DFT results

Formula & Case & Method & Remark & Result \\
\hline
surface reaction Al(CH$_3$)$_2$F_ads → Al(CH$_3$)F_ads + CH$_3$_ads over Rh(211) & - & RPBE//rev-vdW-DF2 & - & forward activation barrier from the adsorbed reactant 0.00 eV; transition-state energy relative to the gas-phase reactant -1.29 eV \\
reaction Co(EtCp)2* → Co(EtCp)* + (EtCp)* on Co/Si-terminated CoSi2(110) & - & r2SCAN+rVV10//rev-vdW-DF2 & the same calculation in rev-vdW-DF2 missed its lab check; DFT didn't follow the whole path & forward activation barrier from the adsorbed reactant 1.61 eV; transition-state energy relative to the gas-phase reactant -0.14 eV \\
reaction MoO2(acac)2* → MoO(acac)2* + O* on Mo(110) precovered with 9.1 NH per nm² & 1.75 nm² cell, acac: acetylacetonate & optB88-vdW//rev-vdW-DF2 & the same calculation in rev-vdW-DF2 missed its lab check on clean surfaces' barriers; the layer rearranges into a higher form than its reference, and a lower one may exist; the layer has a lower arrangement that the search missed; the barrier may be too high, as the path starts above the reactants' lowest state & forward activation barrier from the adsorbed reactant 2.35 eV \\
reaction Ru(dmbd)* → Ru(CH3C(CH)C(CH2)CH3)* + H* on Al/Ru-terminated RuAl(110) & dmbd: 2,3-dimethylbutadiene & r2SCAN+rVV10//rev-vdW-DF2 & the same calculation in rev-vdW-DF2 missed its lab check; the barrier may be too low, as DFT didn't follow the whole path; the slab's lower magnetic state isn't used & forward activation barrier from the adsorbed reactant 0.69 eV \\
decomposition of *HCOOH to *HCO and *OH on PF$_3$-modified Ru(0001) (PF$_3$ coverage 2.9 nm⁻²) & supercell area of 1.02 nm² & rev-vdW-DF2 & this method missed its lab check on clean surfaces' barriers & forward activation barrier from the adsorbed reactant 0.40 eV; reverse activation barrier from the separately adsorbed products 0.80 eV; transition-state energy relative to that on the clean surface, both referenced to the gas phase 0.03 eV \\
bond scission of adsorbed CF$_2$ that gives CF* and F* on platinum (111) & - & optB88-vdW//rev-vdW-DF2 & the same calculation in rev-vdW-DF2 missed its lab check & forward activation barrier from the adsorbed reactant 0.77 eV \\
SiClI$_3$* dissociation to SiClI$_2$* and I* on Mo/Si-terminated t-MoSi$_2$(110) & - & optB88-vdW//rev-vdW-DF2 & the same calculation in rev-vdW-DF2 missed its lab check; the barrier may be too low, as DFT didn't follow the whole path & forward activation barrier from the adsorbed reactant 0.30 eV; transition-state energy relative to the gas-phase reactant -2.85 eV \\
reaction Ir(EtCp)(chd)* → Ir(cyclo[C(CHCH3)CHCHCHCH])(chd)* + H* on Ir(111) precovered with 3.7 NH per nm² & 1.61 nm² cell, chd: 1,3-cyclohexadiene & rev-vdW-DF2 & this method missed its lab check on clean surfaces' barriers; the layer has a lower arrangement that the search missed; the search may have missed a lower arrangement of the layer & forward activation barrier from the adsorbed reactant 1.18 eV \\
Co(CO)$_3$(NO)* → Co(CO)$_2$(NO)* + CO* over CoAl(110) terminated by Al and Co, C$_2$H$_5$ precoverage 3.3 nm⁻² & supercell area of 0.91 nm² & RPBE//rev-vdW-DF2 & the saddle has no imaginary mode on a rigid slab; further bonds break past the saddle & forward activation barrier from the adsorbed reactant 0.28 eV; transition-state energy relative to the gas-phase reactant -0.75 eV \\
reaction Al(CH3CH(CH2)CH3)(Me-amd)* → Al(CH3CH(CH2)CH3)* + Me-amd* on Al-terminated Ni2Al3(10-11) & Me-amd: N,N'-dimethylacetamidinate & RPBE//rev-vdW-DF2 & DFT didn't follow the whole path & forward activation barrier from the adsorbed reactant 0.48 eV \\
the reaction AlH(CH3)2* → AlH(CH3)* + CH3* on Al/Ni-terminated NiAl(110) precovered with 22.4 Ni per nm² & 0.94 nm² cell & r2SCAN+rVV10//rev-vdW-DF2 & the same calculation in rev-vdW-DF2 missed its lab check on clean surfaces' barriers; the surface itself rearranges; may include the slab's own magnetism; the program warned about an electronic state; the layer rearranges into a higher form than its reference, and a lower one may exist; an adsorbed state may be short-lived; it may split as it lands & forward activation barrier from the adsorbed reactant 0.33 eV \\
the reaction SiCl4* → SiCl3* + Cl* on Si-terminated Mo3Si(110) precovered with 3.7 N(CH3)2 per nm² & 1.35 nm² cell & RPBE//rev-vdW-DF2 & the search may have missed a lower arrangement of the layer; DFT didn't follow the whole path; the reactant is unbound in this method, so this means little & forward activation barrier from the adsorbed reactant 2.58 eV \\